First-principles data

Calculations on a Zn-for-Hf substitution in hafnon (HfSiO4) (total magnetization (μB): 1 for q = +1, 0 for q = 0) with HISS (remark: the same atoms are lower as another defect; from an extrapolated curve; such values missed their lab check) yield an E(q = +1, Req of q = 0) − E(q = +1, Req of q = +1) of 1.51 eV and a S (q = +1, from the q = 0 geometry) of 45.

With rev-vdW-DF2, we obtain for the reaction TaCl* → Ta* + Cl* on Al-terminated Al3Ta(110) precovered with 2.9 I per nm² (1.4 nm² cell) a TS Ta···Cl distance (bond cleavage) of 3.52 Å, an imaginary frequency of the transition state (magnitude, rigid slab) of 74 cm⁻¹, a net QTAIM charge on the adsorbate in the transition state of -0.55 e and a ΔE_ZPE‡ for the forward reaction of -0.01 eV.

With r2SCAN+rVV10, we obtain for the etch step (*Ge)2(*GeH)Ge(OH) + HF(g) → (*Ge)2GeF(OH) + *GeH2 (HF breaking the Ge-Ge dimer bond) on Ge(100)-(2×1), with one H on each dimer atom (1.28 nm² cell) (remark: this method missed its lab check on barriers) a ΔE‡ relative to the adsorbed reactants of 1.53 eV, a transition state energy ETS referenced to the free reactants of 0.86 eV and an activation energy of the reverse reaction of 1.51 eV.

With HSE06 on r2SCAN geometries, we obtain for a Zn atom (bonded to 4 O; 2.83 Å from the defect) at an O vacancy (charge +2; the missing O was bonded to 3 In and 1 Zn; nearest metals In at 2.2 Å, Zn at 2.4 Å, In at 2.4 Å, In at 2.5 Å and Zn at 2.8 Å) in amorphous In-Ga-Zn-O (In:Ga:Zn = 2:1:3) (remark: such values missed their lab check; a learned potential made the glass) a ⁶⁷Zn quadrupolar coupling constant C_Q of 22.2 MHz.

With harmonic transition-state theory on rev-vdW-DF2, we obtain for the reaction Cu(P(CH3)3)(acac)* → Cu(CH3C(O)CHC(CH2)O)(P(CH3)3)* + H* on Al-terminated θ-CuAl2(001) precovered with 5.5 CH3 per nm² (1.83 nm² cell, acac: acetylacetonate) (remark: this method missed its lab check on clean surfaces' barriers; the surface itself rearranges; the layer rearranges into a higher form than its reference, and a lower one may exist; may be too fast, as any rise to the separated fragments isn't counted) a common logarithm of the reaction probability per surface collision from the gas phase at 300 °C, layer blocking not included of 0.0.

Calculations on an extra Rh atom in amorphous TiSi2O6 (charge 0, mean over cells' lowest sites) with HSE06 on r2SCAN geometries (remark: not checked against measurements; a learned potential made the glass) yield an insertion energy relative to an isolated Rh atom of -2.04 eV.

Calculations on a defect pair of a Si-for-As substitution and a Si-for-As substitution in ZB GaAs (charge -1, spin 1/2, about C2v symmetry, nucleus: Ga with 2 Si at 2.43 to 2.44 Å and 2 As at 2.46 Å, 2.43 Å from the atom with the most spin) with r2SCAN on HSE06 geometries (remark: probably depends on the cell's size) yield a spin-up minus spin-down electron count in the atom's Voronoi cell of 0.071 electrons.

Calculations on an O atom (of a hydroxyl; neighbours In at 2.16 Å (which has 6 O), In at 2.30 Å (5 O), In at 2.37 Å (6 O); H at 0.979 Å; 0.98 Å from the defect) at interstitial H (charge +1; as a hydroxyl; nearest metals In at 2.5 Å, In at 2.5 Å, In at 2.6 Å, In at 3.1 Å and Ga at 3.3 Å) in amorphous In-Ga-Zn-O (In:Ga:Zn = 3:2:1) (1 eV broadening, energies calibrated against the measured ZnO peak) with LAK with a full core hole on r2SCAN geometries (remark: not checked against measurements; a learned potential made the glass) yield an O K-edge XAS peak cross-section (1st of 2 peaks) of 1.24 Mb and a σ_peak (O K-edge, 2nd of 2 peaks) of 0.78 Mb.

Calculations on a defect pair of a C-for-Si substitution and a Hf-for-Si substitution in beta-Si3N4 (charge -3, spin 1/2, about C1 symmetry, nucleus: Si with 4 N at 1.77 to 1.91 Å and 1 C at 1.93 Å, 1.93 Å from the atom with the most spin) with DD-PBE0 on HSE06 geometries (remark: the isotropic part lacks core polarization) yield an isotropic part of the ²⁹Si hyperfine tensor of 17.8 MHz and an anisotropic HF interaction constant b for ²⁹Si (defined by A∥ = a + 2b) of 1.34 MHz.

With ωB97M-V//r2SCAN+rVV10, we obtain for SiH2I2 on the GaN(0001) surface with 3/4 ML NH2 and 1/4 ML NH3 on the top Ga atoms (adsorbed without dissociation, 0.95/nm²) (remark: not checked against measurements; the slab has an unscreened polarization field) an adsorption energy, negative when adsorption is favourable of -0.52 eV.

Calculations on the reaction O-H* + ZnEt2 → O-ZnEt* + C2H6 (first ligand exchange) on OH-saturated 4H-SiC(0001) surface, one OH per top Si (cell area 0.98 nm²) with transition-state theory on HSE06-D3(BJ)//r2SCAN+rVV10 with a CCSD(T) cluster correction (remark: r2SCAN+rVV10 missed its lab check on barriers; on the hexagonally stacked one of this polytype's two terraces) yield a log10 of the rate constant (s⁻¹) for reaction from the adsorbed state at 100 °C of 5.6, a log10 of the rate constant (s⁻¹) for reaction from the adsorbed state at 200 °C of 7.0, a log10 of the rate constant (s⁻¹) for reaction from the adsorbed state at 300 °C of 7.9 and a log10 of the rate constant (s⁻¹) for reaction from the adsorbed state at 400 °C of 8.5.

Calculations on a Ga-for-Al substitution in RhAl [Pm-3m] with r²SCAN (remark: not checked against measurements) yield a dissolution energy of Ga with elemental bulk Ga and Al as reference states of 0.87 eV.

Calculations on Cu in an interstitial position in ordered AlSb0.5As0.5 [P-4m2] (ordered alloy, chemical potentials referenced to the elemental phases) with HSE06 (remark: a lower state may be missing; not checked against measurements) yield a defect formation enthalpy with the Fermi energy at midgap of 1.00 eV, a most stable charge state with the Fermi level at midgap of 1 e and a formation energy (charge +1, Fermi level at VBM) of 0.33 eV.

With r2SCAN ΔSCF, we obtain for a Ga atom (with a share of the trapped electrons; neighbours O at 1.86, 1.86 and 1.87 Å; nearest metal Zn at 2.53 Å; 1.71 Å from the defect) at an O vacancy with one H 2.1 Å away (charge -1; as H on metal; the missing O was bonded to 1 Ga and 3 Zn; the metals nearest to the vacant site are Ga at 1.7 Å, Zn at 1.8 Å, Zn at 2.0 Å, Zn at 2.6 Å and Zn at 2.7 Å) in a-InGaZnO4 cooled at a rate of 270 × 10¹² K/s (remark: not checked against measurements; a learned potential made the glass; it may ionize in a larger cell; metals trap two of the electrons, and in HSE06 such forms are almost never as stable as charge +1; includes a lasting rearrangement of the glass; without the cell's charged background, about 0.2 eV higher per unit of positive charge) a core-electron binding energy shift ΔCEBE of Ga 2p from the Ga mean in the defect-free film of -1.40 eV.

With rev-vdW-DF2, we obtain for the band of the symmetric C-H stretch of CH3 bonded to Si (3 modes per cell) at the reacting site after the step Hf-O-H* + SiMe3(NMe2) → Hf-O-SiMe3* + HNMe2 (earlier: HfCl4 binds at O-H and loses Cl as HCl, then H2O replaces the grafted group's Cl with OH, releasing HCl (three times)) on α-cristobalite SiO2(101) with 4.9 single silanols per nm² (1.6 nm² cell) (remark: such values missed their lab check in r2SCAN+rVV10; another conformer than in r2SCAN+rVV10; the product may have lower forms) an intensity-weighted centroid of the harmonic frequencies of 2935 cm⁻¹.

Calculations on a t-HfO2 (101) slab in vacuum (P42/nmc, 3 cation layers) (top and bottom surfaces each with 4 H2O added per 45 Å², Miller indices of the 3.6 × 3.6 × 5.2 Å cell) with r2SCAN+rVV10 (remark: this method missed its lab check; the bare film is only metastable; it may have no barrier to the lower form; only metastable) yield an adsorption energy per H2O relative to the bare film (negative if favorable) of -1.281 eV.